Computed values

Task: estimate the DFT (r2SCAN) result for a Ga atom (bonded to 4 O; 2.39 Å from the defect) at interstitial H (charge -1; as a hydroxyl; nearest metals Zn at 2.3 Å, Ga at 2.4 Å, Zn at 2.6 Å, Ga at 2.7 Å and Zn at 2.7 Å) in amorphous InGaZnO4 (remark: not checked against measurements; a learned potential made the glass; the structure isn't a minimum in HSE06; it may ionize in a larger cell; metals trap two of the electrons, and in HSE06 such forms are almost never as stable as charge +1; includes a lasting rearrangement of the glass; without the cell's charged background, about 0.2 eV higher per unit of positive charge; with the core hole its sign may differ).
Answer: initial-state Ga 1s core-level shift (CLS) from the mean Ga binding energy in the defect-free film -0.03 eV and Ga 1s binding energy shift in the initial-state approximation, relative to the same atom without the defect 0.10 eV